Simulation summary

When a freestanding 0.44-nm-thick (111)-oriented thin film of Ir (space group Fm-3m) (2 monolayers, 300 K, transport along [10-1]) is calculated with PBEsol + non-self-consistent spin-orbit coupling on rescaled r2SCAN geometries (remark: not checked against measurements), the ballistic conductance per width is 11.7 G₀/nm, the ballistic conductance per cross-sectional area is 2.04 ×10¹⁵ S/m², the ratio to the bulk's ballistic conductance per area is 1.05 and the ratio to the bulk's conductivity (at the same constant relaxation time) is 0.705.